Simulation summary

thermal ALD of Ir on Ir(111) from Ir(C2H4)2(acac), then AlH3(N(CH3)3), doses: 10 Pa for 2 s then 100 Pa for 10 s, with 5 s purges, acac: acetylacetonate by a mean-field microkinetic model on r²SCAN+rVV10//rev-vdW-DF2 (worse than guessing on published processes) (remark: this model missed its lab check; the model has no sink for the precursor's carbon, so any that stays limits growth; no growth of Ir, with solid C favoured; that may be false, as this functional puts deposition too far uphill; not yet steady) → net number of Ir atoms deposited per unit area per cycle at 100 °C 0.00 atoms/nm²
molybdenum silicide MoSi2 in I4/mmm, tetragonal, free-standing (110) nanofilm (thickness 1.36 nm), thickness 6 ML, temperature 300 K, current direction [1-10] by PBEsol on rescaled r²SCAN geometries (remark: not checked against measurements) → Sharvin conductance per unit width 6.44 G₀/nm, G_ballistic/A 0.368 ×10¹⁵ S/m², (G_bal/A)/(G_bal/A)_bulk 3.03, ratio of electrical conductivity to that of the bulk for a common constant relaxation time 1.95
the gas-phase dissociative ionization e⁻ + Mo(C2H4)(CO) → Mo(C2H4)⁺ + CO + 2 e⁻ by ωB97M-V//ωB97X-D3(BJ) (remark: not checked against measurements; a ground state's spin is unsure) → thermochemical threshold E_th(0 K) 7.34 eV
reactant-complex minimum on the gas-phase potential energy surface for the oxidative addition RhCl(CO)2 + H2O → RhH(OH)Cl(CO)2, spin singlet by r²SCAN-D4//ωB97X-D3(BJ) (remark: not checked against measurements) → enthalpy relative to the separated reactants at 298 K -109.3 kJ/mol
a-Al2O3 with a surface OH coverage of 7.2 per nm², reaction C4H7O2* + H* → C3H8 + CO2* at a full inhibitor layer of butanoic acid (bound by nPrCOOH + OH* → C4H7O2* + H2O; 4.5 per nm²), cell footprint 1.11 nm² by transition-state theory on ωB97M-V//r²SCAN+rVV10 (remark: r2SCAN+rVV10 missed its lab check on layers' densities and losses; a product that is written as adsorbed lies loose; one patch of a glass that a learned potential made; other bonds change too; the loss may only thin the layer; the slab has a lower form; with estimated vibrations) → base-10 logarithm of the per-site net rate in s⁻¹ at 150 °C, assuming no competing reactions -20.0, base-10 logarithm of the per-site net rate in s⁻¹ at 250 °C, assuming no competing reactions -13.6, base-10 logarithm of the per-site net rate in s⁻¹ at 350 °C, assuming no competing reactions -9.3, base-10 logarithm of the per-site net rate in s⁻¹ at 450 °C, assuming no competing reactions -6.2
gaseous WF3Cl3⁺, doublet, cation of: trichlorotrifluorotungsten by ωB97X-D3(BJ) → zero-point vibrational energy 0.317 eV, lowest normal-mode frequency (harmonic) 71 cm⁻¹, highest ν_harm 782 cm⁻¹
the reaction SiI3CH3* → SiI2CH3* + I* on Si-terminated NbSi2(10-12) by harmonic transition-state theory on r²SCAN+rVV10//rev-vdW-DF2 (remark: the same calculation in rev-vdW-DF2 missed its lab check on barriers) → lg(k_rev/s⁻¹) at 300 °C, site-normalised, unit coverages -3.0, reactive sticking coefficient at 300 °C (log10) -0.8
Co in P63/mmc, free-standing 1.05 nm diameter [0001] nanowire, 33 atoms per repeat, 300 K, current along the wire by r²SCAN on rescaled PBEsol geometries (remark: not checked against measurements; a lower magnetic state may have been missed; the k-mesh may miscount a channel) → conductance in the ballistic limit 9.71 G₀, G_ballistic/A 0.858 ×10¹⁵ S/m², (G_bal/A)/(G_bal/A)_bulk 0.628, ratio of electrical conductivity to that of the bulk for a common constant relaxation time 0.652, ratio of majority-spin to total ballistic conductance 52 %